{"formula": "gas-phase reaction Si(OMe)4 + H2O → Si(OH)(OMe)3 + MeOH", "xc": "PBE0-D3(BJ)", "remark": "not checked against measurements; the barrier from the reactants' complex may be much higher", "ΔH^‡ at 298 K for one step, referenced to isolated reactants [kJ mol⁻¹]": 82.8, "entropy of activation at 298 K and 1 bar (elementary step, from separated reactants) [J/(mol K)]": -170}
{"formula": "TiF3 + CH3F abstraction channel of the gas-phase TiF4 + CH3 reaction", "xc": "ωB97M-V//ωB97X-D3(BJ)", "remark": "this method missed its lab check on activation energies", "enthalpy of activation at 298 K (doublet pathway, from separated reactants) [kJ mol⁻¹]": 116.3}
{"formula": "the gas-phase reaction Nb(NEtMe)5 + NH3 → Nb(NH2)(NEtMe)4 + HNEtMe", "xc": "r2SCAN-D4//PBE0-D3(BJ)", "remark": "not checked against measurements; the barrier from the reactants' complex may be much higher", "ΔH^‡ at 298 K for one step, referenced to isolated reactants [kJ mol⁻¹]": 24.7}
{"formula": "gas-phase reaction PbH4 → PbH2 + H2", "xc": "ωB97M-V//PBE0-D3(BJ)", "remark": "not checked against measurements", "one-step activation enthalpy at 298 K [kJ mol⁻¹]": 174.7, "Gibbs free energy of activation at 298 K and 1 bar (one step) [kJ mol⁻¹]": 168, "Gibbs free energy of activation at 500 K and 1 bar (one step) [kJ mol⁻¹]": 164, "Gibbs free energy of activation at 700 K and 1 bar (one step) [kJ mol⁻¹]": 160}
{"formula": "gas-phase conversion of AlF3 to AlClF2 via protonolysis by HCl with release of HF", "xc": "PW6B95-D3(BJ)//ωB97X-D3(BJ)", "remark": "the same calculation in ωB97M-V missed its lab check on activation energies; the saddle lies below the separated products", "enthalpy barrier at 298 K with respect to the free reactants on the singlet potential energy surface [kJ mol⁻¹]": -25.0}
{"formula": "gas-phase reaction Hf(NMe2)4 → HfH(NMe2)3 + MeN=CH2", "xc": "ωB97M-V//PBE0-D3(BJ)", "remark": "not checked against measurements; the saddle lies below the separated products", "one-step activation enthalpy at 298 K [kJ mol⁻¹]": 171.1, "Gibbs free energy of activation at 298 K and 1 bar (one step) [kJ mol⁻¹]": 177, "Gibbs free energy of activation at 500 K and 1 bar (one step) [kJ mol⁻¹]": 179, "Gibbs free energy of activation at 700 K and 1 bar (one step) [kJ mol⁻¹]": 180}
{"formula": "gas-phase reaction TaMe5 + NH3 → TaMe4(NH2) + CH4", "xc": "ωB97M-V//PBE0-D3(BJ)", "remark": "not checked against measurements; the barrier from the reactants' complex may be much higher", "ΔH^‡ at 298 K for one step, referenced to isolated reactants [kJ mol⁻¹]": 35.2, "ΔG‡ (298 K, 1 bar), one step, relative to separated reactants [kJ mol⁻¹]": 84, "ΔG‡ (500 K, 1 bar), one step, relative to separated reactants [kJ mol⁻¹]": 115, "ΔG‡ (700 K, 1 bar), one step, relative to separated reactants [kJ mol⁻¹]": 145}
{"formula": "the gas-phase reaction GeH3(NMe2) → GeH4 + MeN=CH2", "xc": "ωB97M-V//PBE0-D3(BJ)", "remark": "not checked against measurements", "one-step activation enthalpy at 298 K [kJ mol⁻¹]": 322.8, "Gibbs free energy of activation at 298 K and 1 bar (one step) [kJ mol⁻¹]": 324, "Gibbs free energy of activation at 500 K and 1 bar (one step) [kJ mol⁻¹]": 325, "Gibbs free energy of activation at 700 K and 1 bar (one step) [kJ mol⁻¹]": 325}